Simulation summary

Task: estimate the RPBE on rescaled PBEsol geometries result for a free-standing 1.8 nm thick (110) film of CoAl in Pm-3m, cubic (9-layer slab) (remark: this method missed its lab check on elements' work functions).
Answer: Φ 4.73 eV

Q: What does rev-vdW-DF2 give for a layer of C6H6 adsorbed on the silicon-terminated (10-11) face of hexagonal-phase MoSi2 (surface cell area 1.07 nm²) (remark: a forced packing, past saturation)?
A: The work function of the adsorbate-covered surface at 2.8 per nm² is 4.15 eV and the mean Bader charge per adsorbate at 2.8 per nm² is -1.00 e.

Task: estimate the rev-vdW-DF2 result for surface-bound BH on the (111) facet of platinum (surface cell area 1.29 nm²).
Answer: work function of the adsorbate-covered surface at 14.8 per nm² 5.22 eV and mean Bader charge per adsorbate at 14.8 per nm² 0.46 e

Q: What does rev-vdW-DF2//r2SCAN+rVV10 give for Al(100) + 12.6 O/nm² (adsorbed on the bare surface) (1.27 nm² surface cell) (remark: a rebuilt layer, which a real surface needn't reach; r2SCAN+rVV10 missed its lab check on level shifts)?
A: The surface work function is 4.04 eV and the work-function difference, modified minus unmodified surface is -0.40 eV.

Q: What does rev-vdW-DF2 give for surface-bound CHC on the (0001) facet of ruthenium (surface cell area 1.02 nm²)?
A: The work function of the adsorbate-covered surface at 7.9 per nm² is 3.83 eV and the mean Bader charge per adsorbate at 7.9 per nm² is -0.58 e.

Q: What does r2SCAN+rVV10 give for an inhibitor layer of 3-hexyne (bound by hexyne → C6H9* + ½ H2) on clean (0001) surface of cobalt (surface cell area 1.47 nm², 0.7 molecules nm⁻²)?
A: The work function (WF) is 4.43 eV.

Q: What does rev-vdW-DF2 give for an adlayer of atomic N on Ir(111) (1.03 nm² cell)?
A: The work function of the adsorbate-covered surface at 7.8 per nm² is 6.30 eV, the mean Bader charge per adsorbate at 7.8 per nm² is -0.67 e, the work function of the adsorbate-covered surface at 9.7 per nm² is 6.52 eV, the mean Bader charge per adsorbate at 9.7 per nm² is -0.64 e, the work function of the adsorbate-covered surface at 11.6 per nm² is 6.80 eV and the mean Bader charge per adsorbate at 11.6 per nm² is -0.62 e.

Task: estimate the rev-vdW-DF2 result for the CH3 adlayer on the Si-terminated Mo5Si3(110) surface (surface cell area 1.01 nm²) (remark: the surface itself rearranges; at best metastable in rev-vdW-DF2; a forced packing, past saturation).
Answer: work function of the adsorbate-covered surface at 13.9 per nm² 3.70 eV and mean Bader charge per adsorbate at 13.9 per nm² -0.60 e

Q: What does RPBE on rescaled r2SCAN geometries give for a free-standing 1.71 nm diameter [110] nanowire of Mo in Im-3m, cubic (65 atoms/cell) (remark: this method missed its lab check on elements' work functions)?
A: The Φ is 3.91 eV.

Q: What does rev-vdW-DF2 give for Al(CH3) adsorbed on Al/Rh-terminated RhAl(110) (surface cell area 1.01 nm²)?
A: The work function of the adsorbate-covered surface at 5.9 per nm² is 3.98 eV, the mean Bader charge per adsorbate at 5.9 per nm² is 1.07 e, the work function of the adsorbate-covered surface at 6.9 per nm² is 3.89 eV, the mean Bader charge per adsorbate at 6.9 per nm² is 1.07 e, the work function of the adsorbate-covered surface at 7.9 per nm² is 3.85 eV and the mean Bader charge per adsorbate at 7.9 per nm² is 1.07 e.

Task: estimate the r2SCAN+rVV10 result for pseudomorphic Fe/Rh(110) (3 ML thick) (remark: the slab's magnetism may be an artefact).
Answer: surface work function 4.02 eV, shortest adlayer–Rh(substrate) interatomic distance, first adlayer 2.54 Å, net Bader charge per atom of the first layer 0.36 e, surface-layer spin moment per atom, magnitude, from Hirshfeld analysis 3.20 μB and top-layer εd relative to EF -1.35 eV

Q: What does rev-vdW-DF2 give for an adlayer of NH2 on Cu(111) (0.9 nm² cell)?
A: The work function of the adsorbate-covered surface at 1.1 per nm² is 4.60 eV, the mean Bader charge per adsorbate at 1.1 per nm² is -0.40 e, the work function of the adsorbate-covered surface at 4.4 per nm² is 3.81 eV, the mean Bader charge per adsorbate at 4.4 per nm² is -0.44 e, the work function of the adsorbate-covered surface at 6.7 per nm² is 3.51 eV and the mean Bader charge per adsorbate at 6.7 per nm² is -0.45 e.